formula, symmetry, system, theory, result
Mg3Cu5, C222, "neutral Mg vacancy (next to 10 Cu and 2 Mg), 32-atom cell", revPBE+D3(BJ), DOS within ~0.4 eV of EF 0.295 states/eV per atom
HfTaSe4, -, "Bi substituting for Se (next to 2 Hf and 1 Ta) in a sheet, 12.5% Bi", GGA-PBEsol, DOS within ~0.4 eV of EF 0.406 states/eV per atom
BaReO₃, "P6₃/mmc, hexagonal", -, rSCAN, DOS within ~0.4 eV of EF 0.460 states/eV per atom
TiNbC2, R-3m, "neutral Ti-on-Nb antisite, 28-atom cell", GGA-PBEsol, DOS within ~0.4 eV of EF 0.304 states/eV per atom
ordered SnSi₁.₅Ge₀.₅C₂, "P3m1, trigonal", "P on the C site (PC) (next to 3 Si and 1 Sn), 1 in 16", r²SCAN, DOS within ~0.4 eV of EF 0.093 states/eV per atom
ordered W₀.₅Mo₀.₅Ru₃, "Amm2, orthorhombic", "neutral Ru vacancy defect (VRu) (site 1 of 4), under -4.5% of biaxial strain in the (11-20) plane, 32-atom cell", GGA-PBE, DOS within ~0.4 eV of EF 0.913 states/eV per atom
MoVS₄, "P-6m2, hexagonal", "Nb on the Mo site (Nb_Mo), 1 in 4", PBE+D3(BJ), DOS within ~0.4 eV of EF 0.414 states/eV per atom; spin polarization near the Fermi level -19.04 %; total spin magnetic moment of the cell 3.197 Bohr magnetons; maximum site-projected spin moment 0.759 Bohr magnetons
ordered MnGa₀.₅Al₀.₅Sn, "P4mm, tetragonal", "neutral Sn vacancy defect (VSn) (next to 4 Al, 1 Ga and 4 Mn), 24-atom cell", WC, DOS within ~0.4 eV of EF 0.660 states/eV per atom; spin polarization near the Fermi level -23.87 %; total spin magnetic moment of the cell 23.04 Bohr magnetons; maximum site-projected spin moment 2.989 Bohr magnetons